Calculated properties

hybrid DFT (HSE06) predicts that Sn<sub>2</sub>HfO<sub>4</sub> (P4<sub>2</sub>/mbc) has a calculated bandgap of 2.71 eV. rVV10 predicts that Pt<sub>5</sub>S<sub>3</sub>Se<sub>5</sub>Te<sub>2</sub> (P3m1) (at p = 2 GPa) (remark: without LO-TO splitting) has a highest-frequency Γ mode without LO–TO splitting of 287 cm^-1. r2SCAN+D3(BJ) predicts that MoSSe (P3m1) has a cell volume per atom of 19.1 A^3/atom. hybrid DFT (HSE06) predicts that Sc<sub>3</sub>ZrCu<sub>2</sub> (P4/mmm) has an elastic stiffness constant C<sub>33</sub> of 124.9 GPa, an elastic stiffness constant C<sub>44</sub> of 42.45 GPa, a Voigt-Reuss-Hill Poisson ratio ν<sub>VRH</sub> of 0.288, a longitudinal sound velocity v<sub>l</sub> (polycrystalline) of 5.197 km/s, a S-wave velocity of the polycrystalline material of 2.836 km/s and a θ<sub>D</sub> from elastic constants of 349.1 K. DFT (r2SCAN) predicts that AgSnSb (F-43m) has a lowest q = 0 optical phonon frequency ν<sub>opt</sub> (minus sign if imaginary) of 45.28 cm^-1. hybrid DFT (HSE06) predicts that ordered Ge<sub>0.25</sub>Si<sub>0.75</sub> (P2/m) (-1% (010) biaxial strain) has a lattice parameter along the a axis of 6.327 Å, a lattice parameter b of 3.892 Å, a c lattice constant of 6.629 Å, a D<sub>calc</sub> of 3.191 g cm⁻³, an average nearest-neighbor distance ⟨d<sub>NN</sub>⟩ of 2.347 Å and a d<sub>min</sub>(Si–first shell) of 2.316 Å. DFT (PBEsol) gives La2SeSO6Cl2 (No. 6) a cell volume per atom of 22.7 A^3/atom. DFT (r2SCAN) predicts that Co<sub>2</sub>SbAsO<sub>2</sub> (P2<sub>1</sub>) has a lowest q = 0 optical phonon frequency ν<sub>opt</sub> (minus sign if imaginary) of 131.3 cm^-1. DFT (PBEsol) gives RhTi<sub>3</sub> (Pm-3m) (remark: doubtful: the cell is unstable against strain in DFT) an elastic stiffness constant C<sub>11</sub> of 118.1 GPa, an elastic stiffness constant C<sub>12</sub> of 176.9 GPa and an elastic stiffness constant C<sub>44</sub> of -22.69 GPa. DFT (r2SCAN) predicts that Fe<sub>5</sub>W<sub>3</sub> (R32) has a lowest q = 0 optical phonon frequency ν<sub>opt</sub> (minus sign if imaginary) of 113.4 cm^-1. DFT (PBEsol) predicts that Sr<sub>2</sub>CuInO<sub>3</sub>Te (P4/nmm) has a lowest q = 0 optical phonon frequency ν<sub>opt</sub> (minus sign if imaginary) of -84.58 cm^-1. mBEEF predicts that MgCd2HgS4 (I-42m) has a conduction-band effective mass of 0.21 mₑ. DFT (PBEsol) predicts that Gd<sub>3</sub>GaO (Pm-3m) ([001] axis strained uniaxially by -2.4%) (remark: not the ground state) has a magnetic moment of 4.26 μB/atom. PET-OMAD-S (machine-learned potential) predicts that SbAlNP (P222<sub>1</sub>) has a cell volume per atom of 18.1 A^3/atom. hybrid DFT (HSE06) gives SrRuNi (Imma) a lowest q = 0 optical phonon frequency ν<sub>opt</sub> (minus sign if imaginary) of 51.46 cm^-1. DFT (PBEsol) predicts that Cd3HgSe2Te2 (P3m1) has a bulk modulus K of 46 GPa.